Si-terminated bare CoSi2(111) surface (outermost trilayer Si-Co-Si), surface Co atom (bonded to 7 Si, and to Si of the adsorbate; 0.4 Å below the adsorbate-free surface's top heavy atom) beside reacted SiF4 (split into F3Si (on Co) and F (on Si)), adsorbate coverage of 0.91 per nm² by PBEsol ΔSCF on r2SCAN+rVV10 geometries (remark: its lab check passed, but had no case like this; other products may be lower) → cobalt 2p3/2 core-electron binding energy shift (ΔCEBE) from the same level in the substrate 0.11 eV
self-diffusion along the Σ9 (114)[1-10] symmetric tilt GB in fcc Rh by r²SCAN (remark: this method missed its lab check) → E_m of the Rh vacancy along [1-10] 0.89 eV, E_m of the Rh vacancy along [22-1] 1.35 eV, E_m^SIA along [1-10] for Rh 0.05 eV, E_m^SIA along [22-1] for Rh 0.32 eV
amorphous HfO2 with 6.7 OH/nm², reaction O-H* + HfCl4 → O-HfCl3* + HCl at a full inhibitor layer of (dimethylamino)trimethylsilane (bound by SiMe3(NMe2) + H* → SiC3H9* + C2H7N; 2.5 per nm²), lateral cell area 1.19 nm², under 10 Pa of gas by transition-state theory on optB88-vdW//r2SCAN+rVV10 (remark: not checked against measurements; one patch of a glass that a learned potential made; with estimated vibrations) → log10 of the site-normalized net reaction rate in s⁻¹ at 150 °C, with competing channels neglected 1.4, log10 of the site-normalized net reaction rate in s⁻¹ at 250 °C, with competing channels neglected 0.7, log10 of the site-normalized net reaction rate in s⁻¹ at 350 °C, with competing channels neglected 0.3
the reaction MoO2Br2* + Si* → MoO2Br* + SiBr* on Si-terminated tetragonal MoSi2(112) precovered with 12.1 O per nm², 1.24 nm² cell by rev-vdW-DF2 (remark: this method puts whole depositions too far uphill; the surface itself rearranges; the layer rearranges into a higher form than its reference, and a lower one may exist; it may split as it lands; the layer has a lower arrangement that the search missed; may include a further rebuilding of the surface) → surface reaction energy ΔE, each adsorbate in its own cell -0.04 eV